Computed values

ordered AuBr0.5Cl0.5 in I4_1md, temperature: 300, doping: 19 | scattering in proportion to the density of states in r²SCAN | thermopower at n = 10¹⁹ cm⁻³ and T = 300 K with a scattering rate proportional to the density of states -78 μV/K | Seebeck coefficient α at nh = 10¹⁹ cm⁻³ and T = 300 K with relaxation time τ ∝ 1/DOS 231 μV/K
In1 O6 Ta1 Ti1 in P4_2nm, temperature: 300, doping: 19 | scattering in proportion to the density of states in r²SCAN with spin-orbit coupling | thermopower at n = 10¹⁹ cm⁻³ and T = 300 K with a scattering rate proportional to the density of states -286 μV/K | Seebeck coefficient α at nh = 10¹⁹ cm⁻³ and T = 300 K with relaxation time τ ∝ 1/DOS 322 μV/K
Ba1 Cd1 Te2 in Pnma, temperature: 300, bands: hse06, doping: 19 | Boltzmann transport with scattering in proportion to the density of states (r²SCAN's bands fitted to HSE06's, with spin-orbit coupling) | thermopower at n = 10¹⁹ cm⁻³ and T = 300 K with a scattering rate proportional to the density of states -79 μV/K | Seebeck coefficient α at nh = 10¹⁹ cm⁻³ and T = 300 K with relaxation time τ ∝ 1/DOS 189 μV/K
Cs3Nb2Cl15 in P321, temperature: 300, bands: hse06, doping: 19 | Boltzmann transport with scattering in proportion to the density of states (r²SCAN's bands fitted to HSE06's, with spin-orbit coupling) | thermopower at n = 10¹⁹ cm⁻³ and T = 300 K with a scattering rate proportional to the density of states -576 μV/K | Seebeck coefficient α at nh = 10¹⁹ cm⁻³ and T = 300 K with relaxation time τ ∝ 1/DOS 407 μV/K
PtI2 in C2/m, temperature: 300, doping: 19 | scattering in proportion to the density of states in r²SCAN with spin-orbit coupling | thermopower at n = 10¹⁹ cm⁻³ and T = 300 K with a scattering rate proportional to the density of states -295 μV/K | Seebeck coefficient α at nh = 10¹⁹ cm⁻³ and T = 300 K with relaxation time τ ∝ 1/DOS 287 μV/K